Calculations on the vacancy-P pair (Vac(C)–P(Si)) in 3C-carborundum (3C polytype, charge 0, spin 1/2, about Cs symmetry, nucleus: C with 4 Si at 1.87 to 1.88 Å, 1.87 Å from the atom with the most spin) with r2SCAN on HSE06 geometries yield a net spin within the atom's Voronoi cell of 0.039 electrons.
With r2SCAN on HSE06 geometries, we obtain for Sc on Hf's site next to Si on Hf's site in HfO2 [Pca21] (charge -2, spin 1/2, about C1 symmetry, nucleus: O with 1 Si at 1.70 Å and 2 Hf at 2.09 to 2.24 Å, 1.7 Å from the atom with the most spin) (remark: the electron may be partly the host's own) a net spin within the atom's Voronoi cell of 0.038 electrons.